| Formula | Case | Method | Remark | Result |
|---|---|---|---|---|
| bare Cu(100) surface | ordered monolayer of the carboxylic acid C12H22O2 (R-COOH → RCOO* + ½ H2, R = undec-10-enyl), coverage 5.26 molecules nm⁻², 2 per surface cell | rev-vdW-DF2 | this kind of calculation missed its lab check; such changes were mostly too negative | coating-induced work function change -0.57 eV |
| amorphous In-Ga-Zn oxide (In:Ga:Zn = 2:3:1) | O atom (neighbours Ga at 1.92 Å (which has 4 O), Ga at 1.99 Å (5 O), In at 2.29 Å (5 O), In at 2.49 Å (5 O); 2.53 Å from the defect) at an O vacancy (charge +2; the missing O was bonded to 2 In and 2 Ga; nearest metals Ga at 2.1 Å, In at 2.3 Å, Ga at 2.4 Å, In at 2.7 Å and Ga at 3.3 Å), 1 eV broadening, energy scale calibrated to ZnO's measured peak | r²SCAN with a full core hole | not checked against measurements; a learned potential made the glass | absolute height of the 1st of 2 peaks in the oxygen K-edge absorption spectrum 1.56 Mb; O K-edge XANES peak height (absolute cross section, 2nd of 2 peaks) 0.71 Mb |
| gas-phase reaction TiCl$_4$(tetrahydrofuran) + e⁻ → TiCl$_4$⁻ + tetrahydrofuran⁺ + e⁻ | thf: tetrahydrofuran | B2GP-PLYP-D3(BJ)//ωB97X-D3(BJ) | not checked against measurements | thermochemical threshold at 0 K 7.34 eV |
| NbBr$_5$ adsorbate on Si-terminated NbSi$_2$(10-12) bearing 5.2 I atoms nm⁻² | surface cell area 1.53 nm² | rev-vdW-DF2 | an adsorbed state may be short-lived | q$_{ads}$ (Bader) -0.38 e; work-function difference between the surface with and without the adsorbate 0.33 eV; maximum harmonic vibrational wavenumber of the adsorbate 303 cm-1 |
| single Ca atom on freestanding 1T-SnS$_2$ monolayer with one S vacancy in the top S layer | - | HSE06+rVV10 on r²SCAN+rVV10 geometries | the same calculation in r2SCAN+rVV10 missed its lab check; a lower state that displaces an atom of the sheet isn't counted | E$_b$ at the lowest-energy site, relative to the free atom (positive = bound) 4.53 eV; most favourable site energy, adatom on the perfect sheet taken as zero -0.73 eV |
| Pt(CH3)3Cp adsorbed on Si-terminated PtSi(011) (axes b < a < c) precovered with 5.7 Cl per nm² | surface cell area 1.58 nm² | RPBE//rev-vdW-DF2 | the same calculation in rev-vdW-DF2 missed its lab check on clean surfaces; it binds differently on the clean surface | adsorption energy penalty vs. the clean surface (positive = weaker binding) 0.14 eV |
| lithium- and tantalum-codoped wurtzite GaN, with 16.7% and 16.7% of cation sites occupied, respectively | zero stress, single Ga$_{32}$Li$_8$Ta$_8$N$_{48}$ SQS, homogeneous polarization switching via the nonpolar h-BN-like phase | PBEsol | not checked against measurements | ferroelectric switching energy barrier 159.2 meV per formula unit; energy of the switched state referenced to the as-built state, dopants staying on the same sites -5.5 meV per formula unit; P$_s$ = ΔP/2 along the c axis 115.9 μC/cm2 |
| aqueous conversion of [TiCl4(OH)(H2O)]²⁻ (octahedral, doublet) to [TiCl4(OH)]²⁻ (trigonal bipyramidal, doublet) | balancing H2O in the liquid state | r²SCAN-D4/SMD//B3LYP-D4 with no outer waters | not checked against measurements | Gibbs energy change under standard-state conditions at 25 °C 2.3 kJ/mol |